Calculated properties

r2SCAN-D4//PBE0-D3(BJ) predicts that the gas-phase reaction InMe2(dmp) + H2O → InMe(OH)(dmp) + CH4 (dmp: 3-dimethylaminopropyl) (remark: not checked against measurements; the barrier from the reactants' complex may be much higher) has a single-step enthalpy of the transition state relative to separated reactants at 298 K of 44.4 kJ/mol.
PBE0-D3(BJ)//ωB97X-D3(BJ) gives the gas-phase dissociative electron attachment e⁻ + Co(EtCp)2 → Co(EtCp) + EtCp⁻ (remark: not checked against measurements) a thermochemical reaction threshold ΔE(0 K) of 2.00 eV.
r2SCAN meta-GGA predicts that a defect pair of interstitial H and interstitial H in α-Al₂O₃ (charge +2, atom: Al with 6 O at 1.80 to 2.02 Å, part of the defect) has a ground-state Bader charge of Al of 2.49 e and a Δq_Bader(Al) relative to the pristine bulk of -0.02 e.
rev-vdW-DF2//r2SCAN+rVV10 gives the reaction Zn* + 2 F* + Ga(NMe2)3(g) → Zn vacancy + ZnF(NMe2)(g) + GaF(NMe2)2(g) at a top Zn atom (originally bonded to 5 F) on (110) ZnF₂ (1.65 nm² cell) (remark: r2SCAN+rVV10 missed its lab check on which materials etch) an overall reaction energy per removed atom of 2.92 eV.
PBEsol (partly with r2SCAN force constants) + T-matrix and Boltzmann transport gives Ca on the In site in ZnInGaO₄ (R3m, no. 160) (ordered model, charge -1, no free-carrier scattering, averaged over directions) (remark: the same calculation in r2SCAN missed its lab check on dopants that give free carriers; the defect's scattering is probably a little low; the real, disordered material conducts heat much less well) a κL at room temperature with 1 × 10¹⁷ defects/cm³ of 23.2 W/m·K, a κL at room temperature with 1 × 10¹⁸ defects/cm³ of 23.2 W/m·K, a lattice thermal conductivity at room temperature for a defect concentration of 1 × 10¹⁹ cm⁻³ of 23.0 W/m·K, a phononic thermal conductivity at room temperature with 1 × 10²⁰ defects per cubic centimeter of 21.6 W/m·K and a lattice thermal conductivity (LTC) with 1 × 10^21 defects/cm^3 at room temperature of 15.3 W/m·K.
r2SCAN meta-GGA predicts that the bcc Mo(110) / B20 PdAl(001) junction (listed from the bottom up, matched at 20:6 surface cells, strained by up to 0.9%, each crystal's close-packed rows turned from the last one's by 5°) (remark: an idealized interface) has an interlayer distance, lower Mo to upper PdAl of 2.56 Å, a smallest Mo–Al spacing between the lower Mo and the upper PdAl of 2.54 Å and a smallest Mo–Pd spacing between the lower Mo and the upper PdAl of 2.57 Å.
optB88-vdW//rev-vdW-DF2 gives Al(CH₃)₃_ads on molybdenum (111) (remark: the same calculation in rev-vdW-DF2 missed its lab check on binding energies; some starts fell apart, so it may be short-lived) a harmonic free energy of adsorption at 10 Pa and 200 °C of -1.46 eV, a harmonic free energy of adsorption at 10 Pa and 300 °C of -1.16 eV and a harmonic free energy of adsorption at 10 Pa and 400 °C of -0.86 eV.
r2SCAN-D4//ωB97X-D3(BJ) gives the gas-phase ion-pair formation e⁻ + PEt → P⁻ + C2H5⁺ + e⁻ (remark: not checked against measurements) a thermochemical reaction threshold ΔE(0 K) of 10.03 eV.
HSE06 ΔSCF predicts that an O atom (bonded to 2 Si at 1.62 to 1.65 Å with an angle of 149°; 1.6 Å from the defect's centre; 0.3 Å into the Si from the interface) at a regular Si-Si bond with added 2 F (charge 0; 0.6 Å into the Si from the interface) in a stack of SiO₂/Si(001) (model 3) (remark: atoms' shifts narrowly missed their lab check; one small model of the interface; atoms move off their sites; includes this model's interface dipole) has an O 1s binding energy shift relative to the average inside the defect-free amorphous SiO₂ of -0.78 eV.
ωB97X-D3(BJ) predicts that the TS of the ligand exchange WF₆(g) + Zn(C₂H₅)₂(g) → W(C₂H₅)F₅(g) + Zn(C₂H₅)F(g) (singlet path) has a d(Zn–F) of the forming bond of 2.48 Å and a Mayer's bond order for the nascent zinc-fluorine bond of 0.06.
RPBE on rescaled rev-vdW-DF2 geometries predicts that Sn substituting for one Ir atom at a depth of 4.4 Å in Al/Ir-terminated IrAl(110) (remark: the same calculation in rev-vdW-DF2 missed its lab check on pure metals) has a substitutional energy of Sn at the Ir site (reference states: crystalline α-Sn and Ir) of 4.00 eV.
HSE06 hybrid DFT gives Y on the Si site in 3C-SiC (F4̄3m, no. 216) (remark: not checked against measurements) a zero-phonon line energy E_ZPL for capture of an electron by the defect with charge 0 of 1.30 eV, a lattice relaxation energy for electron capture by the 0 charge state of 0.57 eV, an average vibrational quantum for electron capture by a centre of charge 0 of 76 meV, a S (Huang–Rhys, lower bound) for e⁻ capture at q = 0 of 7.6, a classical ΔEb for nonradiative electron capture at charge 0 of 0.23 eV and a peak photon energy emitted if electron capture by the 0 charge state is radiative of 0.73 eV.
transition-state theory on r2SCAN+rVV10 gives bis(ethylcyclopentadienyl)ruthenium adsorbed on Cu₂O(100) with 5.6 bridging OH/nm² (model of native copper oxide) (1.43 nm² cell, gas at 10 Pa) (remark: not checked against measurements) a log10 θeq of the intact molecule at 250 °C, neglecting reactions of -3.8.
r2SCAN meta-GGA predicts that an O atom (bonded to 1 In and 2 Ga; 2.83 Å from the defect) at interstitial H (charge -1; as a hydroxyl; nearest metals Zn at 2.2 Å, In at 2.5 Å, In at 2.6 Å, Ga at 2.7 Å and Zn at 2.7 Å) in amorphous phase of In-Ga-Zn-O with 2:2:1 cation stoichiometry (remark: such values missed their lab check; a learned potential made the glass; metals trap two of the electrons, and in HSE06 such forms are almost never as stable as charge +1; includes a lasting rearrangement of the glass) has an electric quadrupole coupling constant C_Q of the O-17 nucleus of 6.29 MHz and an EFG tensor asymmetry of 0.05.
CCSD(T)//ωB97X-D3(BJ) predicts that the Cl-loss channel forming TaF₃Cl⁻ in DEA to gaseous TaF₃Cl₂ (remark: not checked against measurements) has a thermochemical reaction threshold ΔE(0 K) of 2.06 eV.
B2GP-PLYP-D3(BJ)//ωB97X-D3(BJ) predicts that the gas-phase dissociation AlMe3(thf) → AlMe2(thf) + CH3 (thf: tetrahydrofuran) (remark: not checked against measurements) has a BDE(0 K) of 3.62 eV.
PBEsol ΔSCF on r2SCAN+rVV10 geometries gives an O atom (in C8H10O2Ru; bonded to C, and to W of the surface) of reacted tricarbonyl(2,3-dimethylbutadiene)ruthenium (split into C8H10O2Ru (on W) and CO (on W)) on adsorbate-free W(110) (coverage 0.88 per nm²) (remark: its lab check passed, but had no case like this; other products may be lower) an O 1s BE (vs. EF, one-point calibration to experiment) of 530.99 eV.
transition-state theory on r2SCAN+rVV10 predicts that tetrakis(dimethylamido)hafnium adsorbed on a-Si₂N₂O with NH₂, OH and NH surface densities of 1.7, 3.4 and 3.4 nm⁻² (1.18 nm² cell) (remark: not checked against measurements; crowded by its periodic images; one patch of a glass that a learned potential made; the adsorbed molecule has a nearly broken bond; the slab has a lower form) has an Arrhenius activation energy of molecular desorption at 250 °C of 1.40 eV, a log10 of the attempt frequency for molecular desorption in s⁻¹ at 250 °C of 24.4, a log10 of the first-order rate constant for molecular desorption in s⁻¹ at 150 °C of 7.7, a log10 of the first-order rate constant for molecular desorption in s⁻¹ at 250 °C of 10.9 and a log10 of the first-order rate constant for molecular desorption in s⁻¹ at 350 °C of 13.0.
ωB97M-V//ωB97X-D3(BJ) gives the reaction CF₃CHO⁺(g) → CF₂CHO(g) + F⁺(g) (parent molecule: trifluoroacetaldehyde) (remark: not checked against measurements) a fragmentation energy at 0 K of 11.22 eV.
HSE06 ΔSCF predicts that a Ge atom (bonded to 3 Si at 2.38 to 2.40 Å and 1 Ge at 2.44 Å; 6.6 Å into the Si0.75Ge0.25 from the interface) in a stack of nitrided SiO2 on Si0.75Ge0.25(110) strained to Si (remark: atoms' shifts narrowly missed their lab check; one small model of the interface) has a core-level shift (CLS) of Ge 2p from its mean binding energy at interior sites of the Si₀.₇₅Ge₀.₂₅ of 0.02 eV.
r2SCAN meta-GGA predicts that a defect pair of N on a lattice site and S on a lattice site in Ge (at the measured lattice, charge +1, C3v symmetry, atom: the defect's N, with 3 Ge as neighbours) has an ωE (stiffest axis, all other atoms clamped) of 553 cm^-1, a middle principal Einstein frequency of the atom with the rest of the lattice held fixed of 551 cm^-1 and an Einstein wavenumber along the softest principal axis (all other atoms fixed) of 249 cm^-1.
r2SCAN on r2SCAN+rVV10 geometries gives intact adsorbed H2Se on pristine NiSi(010) in the Pnma setting with b as the smallest lattice parameter (coverage 0.89 per nm²) (remark: the thin slab distorts; the surface is metastable, as it has a lower form; at best metastable, as a reacted form is lower) a work function after adsorption of 4.32 eV.
DD-RSH-CAM gives interstitial Si in bromellite (BeO) (remark: a lower state may be missing; not converged with the cell's size; a charge may not be stable; the host's gap may be too wide; this method missed its lab check) a (2-/3-) charge transition level above the VBM of 8.71 eV, a (2-/3-) charge transition level below the CBM of 2.96 eV, a (3-/4-) charge transition level above the VBM of 8.73 eV and a (3-/4-) charge transition level below the CBM of 2.94 eV.
HSE06 hybrid DFT gives fluorine incorporated in place of oxygen in an amorphous oxide of In, Ga and Zn in the atomic ratio 1:4:1 (at an O site originally bonded to Ga at 1.83 Å, Ga at 1.87 Å, Ga at 1.97 Å, Fermi level at the conduction band minimum, against ½F2 and ½O2) (remark: a learned potential made the glass; not checked against measurements; one site in one model) an E^f (q = +1) of -0.06 eV.